Computed values

DFT-PBEsol run on CuAsSe2, (100) film, about 8 Å thick (on the ordered crystal's own axes) finished: cell parameter a = 6.053 Å, cell parameter along the b axis = 9.727 Å, average nearest-neighbor distance = 2.360 Å, thickness between the outermost atoms = 6.108 Å